Calculated properties

orthorhombic IrGe2 in Cmce, orthorhombic, start: r²SCAN / G0W0 from r2SCAN / lifetime of electrons at 2 eV by G0W0: 13.3 fs / inelastic mean free path of electrons at 2 eV by G0W0: 6.4 nm / lifetime of holes at 2 eV by G0W0: 10.0 fs / inelastic mean free path of holes at 2 eV by G0W0: 3.3 nm / inelastic mean free path of electrons at 5 eV by G0W0: 1.6 nm
YRh2In in Fm-3m / DFT-r2SCAN / calculated band gap: 0.00 eV
tetragonal CdGa2SnP4 in I-42m, tetragonal / r2SCAN+rVV10 / magnetic moment: 0.00 μB per atom
triclinic GaP3N6 in P1, triclinic / DFT-r2SCAN / Debye mean of the sound speeds: 5.93 km/s / highest sound speed in any direction: 10.19 km/s / lowest sound speed in any direction: 4.27 km/s / acoustic impedance of a polycrystal: 32.8 MRayl / least lattice thermal conductivity at 300 K by Cahill's model: 1.54 W/(m K)